In4GaAs4N (I4/m)
functional: r2SCAN
DOS near EF (about ±0.4 eV): 0.369 states/eV per atom

Li2WO4-IV (C2/c), (100) surface, 9.8 Å film
functional: HSE06
average nearest-neighbor distance: 1.844 Å
film thickness t from the outermost nuclear positions: 7.996 Å
minimum interatomic distance: 1.782 Å